Calculated properties

a shorted capacitor of polar (Pca21) Hf0.5Zr0.5O2 (111) between Pt(111) electrodes, 6 cation planes thick, ordered alloy, fcc Pt strained to fit the film, abrupt single-domain model, polarization counted from cubic fluorite, polarized from bottom to top, with one O vacancy just under cation plane 3 from the bottom (by its place in the cubic fluorite), on a site that is threefold in the bulk, one per 45 Å², neutral cell by RPBE on r2SCAN+rVV10 geometries (remark: not checked against measurements; an electrode reconstructed; includes a local reversal of the film's polarization; the defect may be spread over several sites; includes a change in the film far from the defect; includes a slide or shear of the stack; includes the electrode's rearranging) -> vacancy creation energy referred to O2 at 0 K, with no correction 3.63 eV